DFT results

rutile phase of TiO2, (110) film at +2% biaxial strain, space group Ima2, the ideal rutile cell's axes a ≤ b, single domain at 0 K and fixed strain | LDA (remark: the same calculation in r2SCAN+rVV10 missed its lab check; functionals disagree on how polar it is; the cell is polar, so this may be a frozen ferroelectric's response; undoped rutile TiO2 comes out much too soft) | mean static permittivity: 880 | static permittivity normal to the film: 114 | static permittivity along a: 143 | static permittivity along b: 143 | static permittivity along c: 2340
t-ZrO2 (space group P42/nmc) with uncompensated vacancies on 1.56% of the O sublattice, stress-free, Zr32O63 cell | r2SCAN (remark: the same calculation in r2SCAN+rVV10 missed its lab check) | mean static permittivity (at fixed strain): 55.8 | lowest principal static permittivity (at fixed strain): 18.2 | middle principal static permittivity (at fixed strain): 73.3 | highest principal static permittivity (at fixed strain): 75.8
a (001) superlattice of rutile TiO2 and ZrO2, 5 and 1 cation planes in turn, stress-free, space group Cmcm, the ideal rutile cell's axes a ≤ b, single domain at 0 K and fixed strain | r²SCAN+rVV10 with PBEsol's Born charges and ε∞ (remark: this method missed its lab check; the rutile cell can't hold a distortion that may lower it; a very soft mode makes the permittivity uncertain normal to the layers; functionals disagree over twofold along one direction; undoped rutile TiO2 comes out much too soft) | mean static permittivity: 267 | static permittivity normal to the layers: 590 | static permittivity along a: 105 | static permittivity along b: 105 | static permittivity along c: 590
La,Ta-codoped polar orthorhombic HfO2 (Pca2₁) with 6.25% La and 6.25% Ta on the cation sites, (001) film at +2% biaxial strain, one quasi-random Hf28La2Ta2O64 cell | PBEsol (remark: not checked against measurements) | mean static permittivity (at fixed strain): 27.7 | static permittivity normal to the film (at fixed strain): 27.2 | mean optical permittivity: 5.18 | static permittivity along the long axis a (at fixed strain): 22.9 | static permittivity along b (at fixed strain): 33.0 | static permittivity along the polar axis c (at fixed strain): 27.2
t-phase (P42/nmc) ZrO2 containing 12.5 at.% La on a cation basis and compensating V_O on 3.12% of the O sites, with La successively filling adjacent cation planes parallel to (001) of the polar phase, stress-free, Zr28La4O62 cell | HSE06 (remark: the same calculation in r2SCAN+rVV10 missed its lab check; the tetragonal cell is distorted, and is tetragonal only on average) | mean static permittivity (at fixed strain): 44.4 | lowest principal static permittivity (at fixed strain): 36.1 | middle principal static permittivity (at fixed strain): 46.1 | highest principal static permittivity (at fixed strain): 50.9
perovskite SrHfO3 with 1 Mg and 2 Nb both substituting for Hf per 8 formula units, lowest arrangement found, stress-free, space group P-1, pseudocubic axes a ≤ b ≤ c, single domain at 0 K and fixed strain | LDA (remark: the same calculation in r2SCAN+rVV10 missed its lab check) | mean static permittivity: 34.2 | static permittivity along a: 34.9 | static permittivity along b: 35.9 | static permittivity along c: 31.8
polar orthorhombic (Pca21) HfO2 with Ba on 6.25% of the cation sites and compensating vacancies on 3.12% of the O sites, stress-free, one quasi-random Hf30Ba2O62 cell | PBEsol | mean static permittivity (at fixed strain): 23.0 | static permittivity along the long axis a (at fixed strain): 21.4 | static permittivity along b (at fixed strain): 23.5 | static permittivity along the polar axis c (at fixed strain): 24.3
ZrO2 (polar orthorhombic, No. 29) doped with Nb on 3.12% of cation sites and N on 1.56% of anion sites, stress-free, one quasi-random Zr31NbO63N cell | r²SCAN+rVV10 | mean static permittivity (at fixed strain): 25.6 | static permittivity along the long axis a (at fixed strain): 21.6 | static permittivity along b (at fixed strain): 27.5 | static permittivity along the polar axis c (at fixed strain): 27.9
P21/c monoclinic phase of ZrO2 with Y dopants at 6.25% of cation sites and charge-neutralizing O vacancies at 1.56% of sites, clamped to the polar phase's (001) plane at +2% biaxial strain, in its own lowest orientation, one quasi-random Zr30Y2O63 cell | LDA (remark: not checked against measurements) | mean static permittivity (at fixed strain): 18.9 | static permittivity normal to the film (at fixed strain, with its long axis in the film's plane and its twofold axis in the film's plane): 21.2 | mean optical permittivity: 5.17 | lowest principal static permittivity (at fixed strain): 16.4 | middle principal static permittivity (at fixed strain): 19.2 | highest principal static permittivity (at fixed strain): 21.2
rutile TiO2 with 4 Al for Ti and 4 Sb for Ti in 8 formula units, lowest arrangement found, stress-free, space group P-421m, the ideal rutile cell's axes a ≤ b, single domain at 0 K and fixed strain | r²SCAN+rVV10 with PBEsol's Born charges and ε∞ (remark: this method missed its lab check; undoped rutile TiO2 comes out much too soft) | mean static permittivity: 10.6 | static permittivity along a: 11.3 | static permittivity along b: 11.3 | static permittivity along c: 9.30
P21/c monoclinic phase of Hf0.5Zr0.5O2 with Al dopants at 12.5% of cation sites and charge-neutralizing O vacancies at 3.12% of sites, clamped to the polar phase's (111) plane at +2% biaxial strain, in its own lowest orientation, one quasi-random Hf14Zr14Al4O62 cell | PBEsol (remark: not checked against measurements; linear only in small fields) | mean static permittivity (at fixed strain): 26.4 | static permittivity normal to the film (at fixed strain, with its long axis at about 55° to the film's normal, its twofold axis at about 55° to the film's normal and the normal within its obtuse angle): 27.5 | lowest principal static permittivity (at fixed strain): 16.8 | middle principal static permittivity (at fixed strain): 21.1 | highest principal static permittivity (at fixed strain): 41.2
Be-substituted rocksalt MgO (2 Be_Mg per 16-f.u. cell), one quasi-random cell, (111) film at 0% biaxial strain, space group Cm, pseudocubic axes a ≤ b ≤ c, single domain at 0 K and fixed strain | PBEsol (remark: the same calculation in r2SCAN+rVV10 missed its lab check; r2SCAN+rVV10 misses the rise in permittivity seen in real (Be,Mg)O films) | mean static permittivity: 10.3 | static permittivity normal to the film: 10.1 | static permittivity along a: 10.1 | static permittivity along b: 10.1 | static permittivity along c: 10.9